Formula & Symmetry & Case & Method & Remark & Formation energy [eV] \\
\hline
tetragonal Al$_{5}$PdY & P4/mmm & neutral H interstitial defect ($\mathrm{H_{i}}$), 28 atoms per supercell, pure elements as reference & r2SCAN+SOC & - & 0.19 \\
tetragonal NbScGe & I4/mmm & neutral vacancy on the Sc sublattice ($\mathrm{V_{Sc}}$), 30 atoms per supercell, pure elements as reference & PET-MAD-S 1.6 (machine-learned potential) & - & 3.45 \\
trigonal TlBaO$_{6}$I & P312 & neutral Tl interstitial ($\mathrm{Tl_{i}}$), 27 atoms per supercell, pure elements as reference & r2SCAN+D3(BJ)-ATM & - & 1.26 \\
orthorhombic HgCaSrP$_{2}$ & Cmc2$_{1}$ & neutral antisite P on the Hg sublattice ($\mathrm{P_{Hg}}$), 30 atoms per supercell, pure elements as reference & HSE06 hybrid DFT & doubtful: it includes the strain energy of another functional's geometry & 1.85 \\
rhombohedral Sn$_{2}$ZnFeO$_{6}$ & R3 & neutral vacancy on the O sublattice ($\mathrm{V_{O}}$) (site 1 of 2), 40 atoms per supercell, pure elements as reference & WC & doubtful: it includes the strain energy of another functional's geometry & 3.97 \\
trigonal VTa$_{5}$CN$_{5}$ & P3m1 & neutral vacancy on the C sublattice ($\mathrm{v_{C}}$), 48 atoms per supercell, pure elements as reference & r2SCAN meta-GGA & - & 2.06 \\
trigonal BiSnSe & P3m1 & neutral vacancy on the Bi sublattice ($\mathrm{V_{Bi}}$) (next to 3 Bi and 3 Se), 24 atoms per supercell, pure elements as reference & BEEF-vdW & doubtful: it includes the strain energy of another functional's geometry & 0.77 \\
monoclinic NiTiSi$_{4}$ & C2/m & neutral vacancy on the Ni sublattice ($\mathrm{V_{Ni}}$), 36 atoms per supercell, pure elements as reference & SevenNet-l3i5 (machine-learned potential) & - & 1.59 \\